First-principles data

La2MgRh4Si3 (No. 115) / r²SCAN / Fermi-level density of states: 0.71 per eV per atom
Hf3CrB7 (No. 63) / r²SCAN / Fermi-level density of states: 0.15 per eV per atom
Pt3Ga2As (No. 63) / r²SCAN / Fermi-level density of states: 0.39 per eV per atom
SrCoAgP (No. 129) / r²SCAN / Fermi-level density of states: 0.44 per eV per atom
Ca6PtBi2 (No. 189) / r²SCAN+rVV10 / Fermi-level density of states: 0.45 per eV per atom
SrNi2Sb2 (No. 129) / r²SCAN / Fermi-level density of states: 0.60 per eV per atom
Ca5Sn3H (No. 140) / r²SCAN / Fermi-level density of states: 0.64 per eV per atom
Au8GeSb2 (C2/m) / r²SCAN / Fermi-level density of states: 0.30 per eV per atom
GdPdAuSi2 (No. 119) / r²SCAN / Fermi-level density of states: 0.30 per eV per atom
NiPd3Pt4 (No. 12) / r²SCAN / Fermi-level density of states: 1.26 per eV per atom
Mn3Ta2Se8 (No. 55) / r²SCAN / Fermi-level density of states: 0.20 per eV per atom
Ca3Co4Ga4 (No. 217) / r²SCAN / Fermi-level density of states: 0.28 per eV per atom
NiSn2Te2F2 (No. 115) / r²SCAN / Fermi-level density of states: 0.47 per eV per atom
Ti5Sb3P (No. 193) / r²SCAN / Fermi-level density of states: 0.70 per eV per atom
Ni2RuInC (No. 123) / r²SCAN / Fermi-level density of states: 0.47 per eV per atom
CaGaN (P4/nmm) / r²SCAN / Fermi-level density of states: 0.14 per eV per atom
Nb2Co3Si (P63/mmc) / r²SCAN / Fermi-level density of states: 0.97 per eV per atom
Sr3Au2 (No. 127) / r²SCAN / Fermi-level density of states: 0.75 per eV per atom
YZn3Si (I4mm) / r²SCAN / Fermi-level density of states: 0.18 per eV per atom
CoCu14In (Amm2) / r²SCAN / Fermi-level density of states: 0.31 per eV per atom
LaMnRuGe2 (I-4m2) / r²SCAN / Fermi-level density of states: 0.33 per eV per atom
NbFe4Pt5 (No. 123) / r²SCAN / Fermi-level density of states: 0.62 per eV per atom
Cu3GeSeS3 (Cm) / r²SCAN / Fermi-level density of states: 0.58 per eV per atom
MgAu5Bi (P4/mmm) / r²SCAN / Fermi-level density of states: 0.30 per eV per atom
Zr4Ni2In5 (No. 10) / r²SCAN / Fermi-level density of states: 0.45 per eV per atom
Au6In5 (Cmmm) / r²SCAN / Fermi-level density of states: 0.34 per eV per atom
Ti5GeSb3 (No. 193) / r²SCAN / Fermi-level density of states: 0.60 per eV per atom
ZnInAl (P21/m) / r²SCAN / Fermi-level density of states: 0.31 per eV per atom
Zr3TaTe8 (No. 166) / r²SCAN+rVV10 / Fermi-level density of states: 0.39 per eV per atom
Ta14WFe (No. 65) / r²SCAN / Fermi-level density of states: 1.01 per eV per atom
RbBaAg2Te4 (No. 107) / r²SCAN+rVV10 / Fermi-level density of states: 0.25 per eV per atom
Ca3Ag2In7 (No. 166) / r²SCAN / Fermi-level density of states: 0.36 per eV per atom